DFT results

gaseous Cd2Br4 in the saturated vapor over solid CdBr2, layered structure, space group R-3m, 1 formula unit per primitive cell by PBE0-D4//rev-vdW-DF2 (remark: the same calculation in rev-vdW-DF2 missed its lab check on differences between like compounds; melting and decomposition are ignored; the volume may be wrong, to judge by measurements) → gas-phase mole fraction at the 1 Torr saturation temperature 0.0042
gaseous CuC8H17N2 in the saturated vapor over solid Cu2(iPr-amd)2, molecular crystal, space group C2/c, 4 formula units per primitive cell by r2SCAN+rVV10//rev-vdW-DF2 (remark: the same calculation in rev-vdW-DF2 missed its lab check on differences between like compounds; melting and decomposition are ignored; a very soft mode may overstate the entropy and pressure) → gas-phase mole fraction at the 1 Torr saturation temperature 1.2e-17